Calculated properties

Compound; Symmetry; System; Method; Remark; Result
InN(0001) surface with spectator H adatoms away from the reaction site; -; reaction GaCl(g) + NH2* → NH(GaHCl)* (insertion in a surface bond) at a surface In atom, 0.75 ML H coverage, H on an adjacent In, 1.30 nm² surface cell; r²SCAN+rVV10; "not checked against measurements; other bonds change too; the surface rearranged as it relaxed"; "forward barrier from the beginning of the reaction path 2.75 eV; TS energy vs. separated reactants 0.90 eV; reverse activation energy 2.15 eV"
wurtzite gallium nitride; -; Mn-N pair (Mn_Ga–Nᵢ), charge 0, spin 5/2, about C1 symmetry, nucleus: Ga with 4 N at 1.92 to 1.96 Å, 3.13 Å from the atom with the most spin; r²SCAN on HSE06 geometries; "a state with opposed spins is lower; not HSE06's ground state; the sign means little, as η is near 1"; ⁶⁹Ga quadrupolar coupling constant CQ -7.07 MHz
the gas-phase dissociation AlMe2(CH2SiMe3) → AlMe(CH2SiMe3) + CH3; -; -; CCSD(T)//ωB97X-D3(BJ); not checked against measurements; bond cleavage energy at 0 K 3.53 eV
decomposition of adsorbed SiH₃N(C(CH₃)(NCH₃))(CH₃) to adsorbed N,N'-dimethylacetamidinate and adsorbed SiH₃ over the Co/Si-terminated (110) surface of CoSi₂; -; Me-amd: N,N'-dimethylacetamidinate; optB88-vdW//rev-vdW-DF2; not checked against measurements; reaction energy with each species adsorbed separately -1.51 eV
GaF3(01-12) with one added GaF3 unit; -; reaction Ga* + 3 F* + 3 HNMe2(g) → Ga(NMe2)3(g) + 3 HF(g) at the added Ga atom (originally bonded to 6 F), 2.01 nm² cell; rev-vdW-DF2//r²SCAN+rVV10; r2SCAN+rVV10 missed its lab check on which materials etch; overall reaction energy per atom removed 3.53 eV
TiN (100) (bare starting surface, added oxygen coverage 8.4 nm⁻²); -; recoil ejection of N from the surface, single recoil event of 10.14 eV, N knocked outward at 0° to the surface normal, starting 2.26 Å below the highest atom, 3 N-Ti bonds to the substrate, 0.71 nm² supercell at 0 K; r²SCAN molecular dynamics; -; "potential energy gain after 93.38 fs 8.90 eV; potential energy gain after 118.64 fs 8.21 eV; potential energy gain after 138.29 fs 8.26 eV; potential energy gain after 157.94 fs 8.29 eV"
InGaZnO₄ (amorphous, 6.9 surface OH per nm²); -; "Sn atom (in C4H12N2Sn; bonded to 2 N, and to 2 O of the surface) of the adsorbed product of the step O-H* + O-Sn(NMe2)3* → (O)2Sn(NMe2)2* + HNMe2 (earlier: Sn(NMe2)4 binds at O-H and loses NMe2 as HNMe2), adsorbed at an areal density of 0.86/nm²"; r²SCAN ΔSCF on r²SCAN+rVV10 geometries; "its lab check passed, but had no case like this; one small patch, and a learned potential made the glass; the surface is metastable, as it has a lower form; its calibration, in a metal, may not carry over; the product may have lower forms"; BE(Sn 3d5/2) relative to E_vac of the surface prior to adsorption (single-line experimental calibration) 490.91 eV
Zn-site-doped ZnTe (F-43m) with 5.6×10²⁰ Li atoms per cm³ (3.12% of that sublattice); -; regular array of uncharged dopant atoms, r2SCAN+rVV10-optimized cell of the undoped host, spin-orbit effects omitted; TASK on r²SCAN geometries; not checked against measurements; "dopant-induced VB edge shift (host-core reference) 0.038 eV; unfolded weight at the valence band edge Ev 99 %; Li character of the VBM 0.2 %; CBM energy of the doped crystal relative to the pristine CBM, after alignment at the host cores 0.053 eV; conduction-band-edge spectral weight after doping 92 %; Li contribution to the conduction band minimum 0.0 %"
the reaction Ir(Me-amd)(CO)2* → Ir(CO)2* + Me-amd* on Ir(111) precovered with 7.4 O per nm²; -; 1.61 nm² cell, Me-amd: N,N'-dimethylacetamidinate; rev-vdW-DF2; "this method missed its lab check on clean surfaces' barriers; DFT didn't follow the whole path; it binds differently on the clean surface"; transition-state destabilization relative to the clean surface, both energies referenced to the gas (positive = less stable) 1.77 eV
amorphous In-Ga-Zn oxide (In:Ga:Zn = 4:1:1); -; O atom (bonded to 3 In and 1 Ga at 1.88 to 2.57 Å), defect-free, quenched sample 5; LAK on r²SCAN geometries; "such values missed their lab check; a learned potential made the glass"; ¹⁷O NMR quadrupolar coupling parameter C_Q -3.06 MHz
orthorhombic ZrSi₂ (zirconium disilicide); Cmcm; C49 structure, axes c < a < b, in tension along [001], other stresses relaxed; r2SCAN; -; small-strain Young's modulus 257 GPa
cubic SrTiO₃ (Pm-3m) doped with F on 4.17% of the O sites (2.1×10²¹ cm⁻³); -; periodic dopants in the neutral charge state, lattice vectors of the r2SCAN-relaxed undoped host, spin-orbit effects omitted; HSE06 on r²SCAN geometries; "not checked against measurements; forms that distort the whole host were lower; unreliable, as the coarse k-mesh may polarize the carriers falsely"; "energy of the minority-spin valence band edge relative to the majority-spin edge -0.010 eV; minority-spin CBM minus majority-spin CBM 0.051 eV"
vacant O site with 2 N occupying 2 adjacent O sites, near the amorphous HfO₂/amorphous SiO₂ interface; -; in the amorphous HfO₂, 0.3 Å away from interface 1; HSE06; "one site in one model; involves a charge at which two N have bonded as N2 or its anion; this method missed its lab check"; Fermi contact coupling of 14N at the atom carrying the most spin, charge state +3 18.0 MHz
HfZrO₄ (HZO); Pc; C-F pair (C_O–F_O), polar orthorhombic phase, Hf and Zr in alternate (001) planes, charge -2, spin 1/2, on the O site with 1 Hf and 2 Zr at a mean 2.11 Å and the O site with 2 Hf and 2 Zr at a mean 2.19 Å, about C1 symmetry, nucleus: Hf with 7 O at 2.03 to 2.26 Å, 3.38 Å from the atom with the most spin; PBEsol on HSE06 geometries; "hardly checked against measurements for such a metal; the isotropic part lacks core polarization"; "isotropic hyperfine coupling constant of ¹⁷⁷Hf 30.2 MHz; ¹⁷⁷Hf anisotropic hyperfine parameter b (A∥ = a + 2b) -1.00 MHz"
P on Si's site with added H near the interface of SiO2 on the polar faces of 4H-SiC; -; 3.2 Å into the 4H-SiC from interface 1, the Si face, (0001), of 4H-SiC against SiO2; HISS; "one site in one model; a metastable level in HSE06; the passivant doesn't stay bonded at the defect; the same calculation in HSE06 missed its lab check"; Et − Ev (+2/+1), 4H-SiC 1.70 eV
Si(100)-(2×1) with the dangling bond of each dimer atom saturated by H; -; "band of the Si-H stretch of SiH bonded to three Si (the higher in wavenumber of 2 such; one mode per cell) at the reacting site after the step Si-H* + Hf(NEt2)4 → Si-Hf(NEt2)3* + HNEt2, computational cell 1.2 nm² in area"; PBEsol; the product may have lower forms; harmonic wavenumber 2103 cm^-1
layer of adsorbed CO on aluminum-terminated Ni₂Al₃ (101̄1); -; slab area 1.21 × 10⁻¹⁴ cm² per cell; RPBE//rev-vdW-DF2; "not checked against measurements; lies above a mixture of thinner and denser layers in rev-vdW-DF2"; integral adsorption energy per adsorbate at 8.3 nm⁻² (negative if bound) -0.48 eV
reaction Cu(P(CH3)3)(acac)* → Cu(CH3C(O)CHC(CH2)O)(P(CH3)3)* + H* on Al/Cu-terminated η2-CuAl(001) (axes b < c < a); -; acac: acetylacetonate; r²SCAN+rVV10//rev-vdW-DF2; "this method puts whole depositions too far uphill; a bond is so stretched that an adsorbate may be little more than its pieces"; reaction energy with each species adsorbed separately -0.66 eV
single Ge atom adsorbed on monolayer 1T-PtS₂; -; -; transition-state theory on HSE06//r²SCAN+rVV10 with r²SCAN+rVV10's prefactor; "the same calculation in r2SCAN+rVV10 missed its lab check on barriers; only a scale, as the barrier is under 3 kT"; "adatom hop rate per path along the easy diffusion direction at 100 °C 1.4e+11 s⁻¹; adatom hop rate per path along the easy diffusion direction at 250 °C 3e+11 s⁻¹; adatom hop rate per path along the easy diffusion direction at 400 °C 4.7e+11 s⁻¹"
α-Al₂O₃ (0001), clean surface; -; ligand transfer O* + COF2 → O-COF* + F*, which hands F to a top Al atom (originally bonded to 3 O), periodic surface cell, 1.37 nm² in area; ωB97M-V//r²SCAN+rVV10; not checked against measurements; "adsorption energy of the reactant in the initial state, negative when bound -1.29 eV; ΔE from the separated reactants to the product -2.20 eV; reaction energy from the separated reactants to the product, at the best site found -2.76 eV"
monoclinic zirconia; P2₁/c; C-for-O substitution, oxygen site having 3 zirconium neighbours, mean distance 2.09 Å, excess of spin-up over spin-down worth 1 μB at charge +3 and 2 μB at charge +2; DD-r²SCAN; "it has rearranged away from the named sites; one charge is never the lowest (negative U); the spin is unsure; such values missed their lab check"; Franck-Condon photoionization energy for electron release from charge +2 4.78 eV
hexagonal Ti (titanium); P6₃/mmc; unsupported 1.16-nm-thick nanosheet with (0001) faces, made, 5-layer slab; PBEsol on rescaled r²SCAN geometries; functionals differ widely on its moments; maximum magnetic moment per atomic site 0.00 μ_B
Nb in place of one Ru atom 4.6 Å below the Ru(10-10) surface; -; -; rev-vdW-DF2; this method missed its lab check on pure metals; formation energy of substitutional Nb on the Ru site (referenced to the elemental solids) -0.59 eV
zinc-blende GaAs; F-43m; B on Ga's site next to a vacancy of As, charge 0, spin 1/2, about Cs symmetry, nucleus: As with 4 Ga at 2.45 to 2.46 Å, 5.87 Å from the atom with the most spin, mean of 2 alike; HSE06; "this charge is never the stable one; the isotropic part lacks core polarization; in a test radical the isotropic part was over 25% off the all-electron value"; "⁷⁵As hyperfine principal component A1 (ordered by increasing magnitude) 74.3 MHz; principal HFCC A(⁷⁵As), intermediate in magnitude 75.5 MHz; largest-magnitude principal value of the ⁷⁵As hyperfine tensor 92.8 MHz"
a-InGaZnO (In:Ga:Zn = 3:1:2); -; "Ga atom (with a share of the trapped electrons; neighbours O at 1.86, 1.87 and 2.00 Å; nearest metal In at 2.68 Å; 2.76 Å from the defect) at interstitial H (charge -1; as a hydroxyl; nearest metals Zn at 2.6 Å, In at 2.8 Å, Ga at 2.8 Å, In at 2.8 Å and Zn at 2.9 Å)"; HSE06 on r²SCAN geometries; "such values missed their lab check; a learned potential made the glass; it may ionize in a larger cell; metals trap two of the electrons, and in HSE06 such forms are almost never as stable as charge +1; the sign means little, as η is near 1"; "nuclear quadrupole coupling constant C_Q of ⁷¹Ga -21.8 MHz; asymmetry parameter η of the electric field gradient tensor 0.98"
gaseous Ru(CO)3(CNMe); -; name: tricarbonyl(methyl isocyanide)ruthenium; G0W0@ωB97X-D3(BJ)//ωB97X-D3(BJ); not checked against measurements; "ionization energy of occupied level 7, counted from the highest, degenerate levels grouped 14.9 eV; ionization energy of occupied level 8, counted from the highest, degenerate levels grouped 15.2 eV; ionization energy of occupied level 9, counted from the highest, degenerate levels grouped 15.6 eV; ionization energy of occupied level 10, counted from the highest, degenerate levels grouped 15.7 eV; ionization energy of occupied level 11, counted from the highest, degenerate levels grouped 17.0 eV; ionization energy of occupied level 12, counted from the highest, degenerate levels grouped 18.1 eV"
amorphous In-Ga-Zn oxide (In:Ga:Zn = 5:1:3); -; In atom (bonded to 6 O at 2.11 to 2.51 Å), defect-free, quenched sample 6; LAK on r²SCAN geometries; "such values missed their lab check, which had only other elements; a learned potential made the glass; the sign means little, as η is near 1"; ¹¹⁵In quadrupolar coupling constant C_Q -196 MHz
gamma-InSe; R3m; interstitial Ar; HSE06; "a lower state may be missing; a further charge may be stable; this method missed its lab check"; sole stable charge state 0.00 e
O atom in an interstitial position near the boundary between orthorhombic Hf₀.₅Zr₀.₅O₂(100) and amorphous SiO₂; -; interface 1, 1.2 Å into a-SiO₂, charge +2: bonded to 1 O + 1 Si, charge -2: bonded to 1 Hf + 1 Si; HSE06; "one site in one model; not converged with the cell's size; this method missed its lab check"; effective U for charge state -1 -0.78 eV
pristine (010) facet of β-phase Ga₂O₃; -; Cl atom (bonded to 2 Ga of the surface) of reacted HfCl4 (split into Cl3Hf (on Ga and O) and Cl (on Ga)), adsorbed at an areal density of 0.73/nm²; r²SCAN on r²SCAN+rVV10 geometries; "the surface is metastable, as it has a lower form; other products may be lower"; "net Bader charge of the chlorine atom in the ground state -0.52 e; q_Bader(Cl) with the core hole (hole charge included) 0.10 e; Bader electrons gained by the adsorbate upon core-hole creation (overestimates the charge transfer) 0.30"
amorphous In-Zn mixed oxide with a molar In-to-Zn ratio of 2:1; -; O atom (bonded to 2 In and 2 Zn at 1.93 to 2.19 Å), non-defective cell, melt-quench realization 5; r²SCAN with semicore states; "such values missed their lab check; a learned potential made the glass"; ¹⁷O NMR quadrupolar coupling parameter C_Q -1.84 MHz
In monomer at an A step (square microfacet) on Ag(111); -; -; transition-state theory on PBEsol with r²SCAN+rVV10's prefactor; "the same calculation in r2SCAN+rVV10 missed its lab check on barriers; the prefactor is assumed, and may be tenfold off"; "Γex per path for step descent at 25 °C 1.1e+08 s⁻¹; Γex per path for step descent at 100 °C 6.8e+08 s⁻¹; Γex per path for step descent at 250 °C 5.4e+09 s⁻¹; Γex per path for step descent at 400 °C 1.7e+10 s⁻¹"